Computed values

## CrInBaF6 (P3m1), point defect Cd_In, site fraction 1/6
B3PW91 results
theoretical gap between the highest occupied and lowest unoccupied levels: 2.141 eV
total spin magnetic moment of the cell: 19 Bohr magnetons
maximum site-projected spin moment: 2.851 Bohr magnetons

## In2Ga8P5Sb5 (Cm), Pb substituting for In (next to 2 P and 2 Sb), 1 in 4
HSE results
theoretical gap between the highest occupied and lowest unoccupied levels: 0.000 eV

## Zn3Mg3S4Se2 (P3m1), point defect Ga_Zn (site 2 of 3), site fraction 1/12
HSE results
theoretical gap between the highest occupied and lowest unoccupied levels: 0.000 eV

## hexagonal La2O3 (P-3m1), V substituting for La, 1 in 18
HSE results
theoretical gap between the highest occupied and lowest unoccupied levels: 3.175 eV
total spin magnetic moment of the cell: 2 Bohr magnetons
maximum site-projected spin moment: 1.474 Bohr magnetons

## VNa3O3S (R3c), point defect Cl_S, site fraction 1/4
CAM-B3LYP results
theoretical gap between the highest occupied and lowest unoccupied levels: 5.457 eV
total spin magnetic moment of the cell: 1 Bohr magnetons
maximum site-projected spin moment: 0.886 Bohr magnetons

## SnPb3Se3Te (P4mm), point defect Pb_Te (q = 0), 32-atom simulation cell
HSE results
theoretical gap between the highest occupied and lowest unoccupied levels: 0.000 eV

## Mo2W2S5Te3 (P3m1), point defect Bi_Te (site 3 of 3), site fraction 1/9
HSE results
theoretical gap between the highest occupied and lowest unoccupied levels: 0.000 eV
total spin magnetic moment of the cell: 1 Bohr magnetons
maximum site-projected spin moment: 0.412 Bohr magnetons

## ilmenite-type ZnTiO3 (R-3), Ge substituting for Zn, 1 in 8
HSE results
theoretical gap between the highest occupied and lowest unoccupied levels: 2.690 eV

## Co2RhRb2S4 (Fmmm), point defect Ir_Co, site fraction 1/8
GGA-PBEsol results
theoretical gap between the highest occupied and lowest unoccupied levels: 0.000 eV

## Co3RhSb12 (R-3), point defect Co_Sb (q = 0) (next to 2 Co), 32-atom simulation cell
r²SCAN results
theoretical gap between the highest occupied and lowest unoccupied levels: 0.000 eV

## In3PAs2 (Pm), point defect S_P (site 1 of 2), site fraction 1/4
GGA-PBEsol results
theoretical gap between the highest occupied and lowest unoccupied levels: 0.000 eV

## Ga3In4P2As5 (Cm), point defect N_P (site 2 of 2), site fraction 1/6
HSE results
theoretical gap between the highest occupied and lowest unoccupied levels: 0.051 eV

## Ca2Al2O5 (Ima2), Ta substituting for Ca, 1 in 8
DD-RSH-CAM results
theoretical gap between the highest occupied and lowest unoccupied levels: 3.606 eV
total spin magnetic moment of the cell: 1 Bohr magnetons
maximum site-projected spin moment: 0.746 Bohr magnetons

## SrRbSb (P4/nmm), point defect Si_Sb, site fraction 1/8
N12 results
theoretical gap between the highest occupied and lowest unoccupied levels: 0.000 eV

## BaCa3Pd (I4mm), Ni substituting for Pd, 1 in 5
HSE results
theoretical gap between the highest occupied and lowest unoccupied levels: 0.000 eV

## Al3In3As5Sb (P3m1), point defect V_As (q = 0) (site 3 of 5), 36-atom simulation cell
GGA-PBEsol results
remark: doubtful: the moment doesn't fit the electron count, so bands are partly filled on this k-mesh
theoretical gap between the highest occupied and lowest unoccupied levels: 0.000 eV

## Sn4PbS5 (I4), point defect S_Sn (q = 0), 30-atom simulation cell
GGA-PBEsol results
theoretical gap between the highest occupied and lowest unoccupied levels: 0.000 eV

## LiGeSe2 (P-1), point defect Bi_Ge (site 3 of 3), site fraction 1/6
HSE results
theoretical gap between the highest occupied and lowest unoccupied levels: 0.000 eV

## AuLaSb (P63/mmc)
HSE results
theoretical gap between the highest occupied and lowest unoccupied levels: 0.000 eV

## chalcopyrite GaCuTe2, point defect Ge_Ga, with 25% germanium
HSE results
theoretical gap between the highest occupied and lowest unoccupied levels: 0.000 eV

## FeLiO3 (R-3), point defect H_i (q = 0), 40-atom simulation cell
HSE12s results
theoretical gap between the highest occupied and lowest unoccupied levels: 2.067 eV
total spin magnetic moment of the cell: 1 Bohr magnetons
maximum site-projected spin moment: 3.218 Bohr magnetons

## stannite SnHgCu2Se4, point defect Ta_Cu, site fraction 1/8
HSE results
theoretical gap between the highest occupied and lowest unoccupied levels: 0.000 eV

## LaSe2 (Pma2), point defect I_Se (site 1 of 4), site fraction 1/16
r²SCAN results
theoretical gap between the highest occupied and lowest unoccupied levels: 0.000 eV

## CsRbMgSn (Amm2)
LDA results
theoretical gap between the highest occupied and lowest unoccupied levels: 0.028 eV